Task: estimate the GGA-PBEsol result for MoSiC2 (11-20) (R3m) (4.7 Å thin film).
Answer: density of states within about 0.2 eV of the Fermi level 0.419 states/eV per atom

Task: estimate the GGA-PBE result for the (010) surface of Ti3CN2 (C2/c) (4.5 Å film).
Answer: work function 3.48 eV

Task: estimate the PBE+D3(BJ) result for a 2D form of BiSb3Se2Te4 (Cm) (N = 2 layers).
Answer: calculated band gap 0.40 eV

Q: What does PBEsol+SOC give for B1 hafnium nitride?
A: The density of states within about 0.2 eV of the Fermi level is 0.295 states/eV per atom and the mean Fermi velocity is 10.88 10⁵ m/s.